Simulation summary

Crystal & Symmetry & Case & Functional & Total spin population on the Al atoms [electrons] & Total spin population on the C atoms [electrons] & Total spin population on the H atoms [electrons] & Total spin population on the O atoms [electrons] \\
\hline
alpha-Al2O3 & R-3c & C on O's site next to interstitial H, charge 0, spin 1/2, about C1 symmetry & HSE06 & 0.10 & 0.66 & 0.07 & 0.18 \\